First-principles data

According to DFT (r2SCAN), a 2D sheet of HfSnS<sub>2</sub>Se<sub>2</sub> (ε<sub>yy</sub> = +2%, other strain components zero, y in-plane and ⊥ shortest lattice vector) (remark: doubtful) has an E<sub>vac</sub> − E<sub>VBM</sub> of 6.34 eV.
At the HSE06@PBE level, a sheet of WMoS4 shows an E<sub>vac</sub> − E<sub>VBM</sub> of 6.00 eV.
According to DFT-PBE, a sheet of PbCl2 (on the lattice of PbBr2) has an E<sub>vac</sub> − E<sub>VBM</sub> of 7.33 eV.
According to RPBE, a sheet of Bi2Sb2SeTe5 has an E<sub>vac</sub> − E<sub>VBM</sub> of 5.08 eV.